DFT results

With PBEsol, we obtain for ordered Ga<sub>0.25</sub>Al<sub>0.75</sub>N in No. 6 (+3.6% axial strain in the [100] direction) an atomic volume of 11 Å³/atom.